Calculated properties

At the PBEsol level, Ag segregated at the Σ5 (210)[001] symmetric tilt grain boundary in fcc Cu (A = 0.86 nm² per solute) (remark: only its sign in r2SCAN was checked against measurements) shows a Δ(2γ_int) per solute atom in the Rice-Wang model, solute at its most stable site on either fracture surface (negative = embrittling) of -0.21 eV.

According to PBEsol, Sc at the Σ3 (111)[1-10] symmetric tilt grain boundary in bcc Mo (one solute atom per 0.69 nm²) (remark: only its sign in r2SCAN was checked against measurements) has a Δ(2γ_int) per solute atom in the Rice-Wang model, solute at its most stable site on either fracture surface (negative = embrittling) of -1.14 eV.

According to r2SCAN, hcp Ru (10-12)[1-210] symmetric tilt grain boundary containing Si (A = 0.69 nm² per solute) (remark: only its sign was checked against measurements) has a Rice-Wang ΔW_sep per solute, no solute migration to a better surface site after cleavage (< 0 embrittling) of 0.05 eV and a Δ(2γ_int), solute left at its as-cleaved site of 0.01 J m-2.